Computed values

Compound, Theory, Remark, Ideal work of separation [J m⁻²]
tetragonal Ti₅Te₄(110) grown on hexagonal AlN(112̄0), r2SCAN+rVV10, this method failed a lab check: work of separation, 0.988